Calculated properties

Crystal & Symmetry & Case & Functional & Result \\
\hline
Nb2Mo2Se5Te3 & Pm & +1.6% uniaxial strain along [001], other dimensions held & PBE+D3(BJ) & average nearest-neighbor distance 2.611 angstrom; minimum distance from Mo to its nearest neighbors 2.543 angstrom; maximum first-shell bond length around molybdenum 2.725 angstrom \\
CaPbHfTiO6 & I-4 & - & GGA-PBE & lattice constant a 5.619 angstrom; lattice parameter c 8.144 angstrom; density 7.358 g cm⁻³; average nearest-neighbor distance 2.109 angstrom; minimum distance from O to its nearest neighbors 1.984 angstrom; maximum first-shell bond length around oxygen 2.094 angstrom \\